When Ge substituting for Sn in IrSn [P-3m1] (substitution level 1/18) is calculated with HSE, the density of states N(E) averaged over approximately EF ± 0.4 eV is 0.293 states/eV per atom.

When Ni substituting for Cu in CaCu3Ir4O12 [Im-3] (substitution level 1/6) is calculated with HSE, the density of states N(E) averaged over approximately EF ± 0.4 eV is 0.301 states/eV per atom.

When Ge14Sb2Se19 [P1] (mid pair) is calculated with HSE, the density of states N(E) averaged over approximately EF ± 0.4 eV is 0.323 states/eV per atom.

We ran r2SCAN+rVV10 on a neutral Si-on-Fe antisite in CaFe2SiP [I4mm] (25-atom cell) and found that its density of states N(E) averaged over approximately EF ± 0.4 eV is 0.654 states/eV per atom.

We ran GGA-PBEsol on MgTiTa [P4/nmm] and found that its density of states N(E) averaged over approximately EF ± 0.4 eV is 0.997 states/eV per atom, its polycrystalline shear modulus in the Voigt-Reuss-Hill approximation is 43.96 GPa, its VRH Young's modulus is 111.9 GPa, its c11 is 145.9 GPa, its c12 is 65.66 GPa and its c13 is 65.38 GPa.

When a neutral O interstitial in Sc2Ru3Ni [R-3m] (24 atoms per supercell) is calculated with HSE, the density of states N(E) averaged over approximately EF ± 0.4 eV is 0.492 states/eV per atom.

When Ta7Cr6 [R-3m] is calculated with HSE, the density of states N(E) averaged over approximately EF ± 0.4 eV is 0.531 states/eV per atom.

We ran r²SCAN on Hf2BC3 [Imm2] and found that its density of states N(E) averaged over approximately EF ± 0.4 eV is 0.283 states/eV per atom.

We ran r2SCAN+rVV10 on a neutral Co vacancy in Ba2LaCo2TaO8 [P4/mmm] (28 atoms per supercell) (remark: doubtful: the run may have ended in a false, metastable or unconverged electronic or spin state) and found that its density of states N(E) averaged over approximately EF ± 0.4 eV is 0.172 states/eV per atom, its DOS spin polarization near EF is -73.91 %, its total magnetic moment per cell is 7.845 μB and its largest single-site spin moment (m_max) is 2.401 μB.

When In substituting for Zn in Sc3ZnN2 [P63/mmc] (substitution level 1/8) is calculated with MS-PBEl, the density of states N(E) averaged over approximately EF ± 0.4 eV is 0.437 states/eV per atom.

We ran r²SCAN on Ni substituting for Co in V6MnCo [P4/mmm] (substitution level 1/4) and found that its density of states N(E) averaged over approximately EF ± 0.4 eV is 0.860 states/eV per atom.

We ran HSE12 on Sn substituting for Pt (11-fold site) in diplatinum silicide [P31m] (substitution level 1/18) and found that its density of states N(E) averaged over approximately EF ± 0.4 eV is 0.174 states/eV per atom.

We ran rev-vdW-DF2 on Hf substituting for Ti in TiNi2Te3 [P21/m] (substitution level 1/4) and found that its density of states N(E) averaged over approximately EF ± 0.4 eV is 0.803 states/eV per atom.

When Sn substituting for As in PdAsO4 [I41md] (1 in 6) is calculated with HSE, the density of states N(E) averaged over approximately EF ± 0.4 eV is 0.174 states/eV per atom.

When Na substituting for Ta in L12 TaRh3 (substitution level 1/8) is calculated with r2SCAN+rVV10, the density of states N(E) averaged over approximately EF ± 0.4 eV is 0.647 states/eV per atom.

We ran r²SCAN on LaAu2AgAl2 [P-3m1] and found that its density of states N(E) averaged over approximately EF ± 0.4 eV is 0.451 states/eV per atom.

We ran HSE on a neutral He interstitial in VWIr2 [P4/mmm] (32 atoms per supercell) and found that its density of states N(E) averaged over approximately EF ± 0.4 eV is 0.534 states/eV per atom.

When S substituting for Br in ThBrCl [P21/m] (substitution level 1/8) is calculated with rMS-RPBEl, the density of states N(E) averaged over approximately EF ± 0.4 eV is 0.456 states/eV per atom.

We ran r²SCAN on Mg substituting for Rh in Ti2Rh [I4/mmm] (1 in 9) and found that its density of states N(E) averaged over approximately EF ± 0.4 eV is 0.607 states/eV per atom.

When a neutral Se vacancy (6-fold site) in In6Se3S2 [C2/m] (33 atoms per supercell) is calculated with HSE12s, the density of states N(E) averaged over approximately EF ± 0.4 eV is 0.277 states/eV per atom.

We ran r²SCAN on Ti substituting for Ta (site 1 of 2) in Ta4AlB10 [P6/mmm] (25% Ti substitution) and found that its density of states N(E) averaged over approximately EF ± 0.4 eV is 0.199 states/eV per atom.

When a neutral Hf-on-Al antisite defect in HfFePtAl [F-43m] (32 atoms per supercell) is calculated with r2SCAN+rVV10, the density of states N(E) averaged over approximately EF ± 0.4 eV is 0.428 states/eV per atom, the DOS spin polarization near EF is 27.25 %, the total magnetic moment per cell is 9 μB and the largest single-site spin moment (m_max) is 1.566 μB.

We ran HSE on a neutral Mg vacancy (site 3 of 3) in Ba2Mg4GaSn3 [P-4m2] (30-atom cell) and found that its density of states N(E) averaged over approximately EF ± 0.4 eV is 0.362 states/eV per atom.

We ran r²SCAN on a neutral Ca interstitial in CaZn [Cmcm] (24 atoms per supercell) and found that its density of states N(E) averaged over approximately EF ± 0.4 eV is 0.676 states/eV per atom.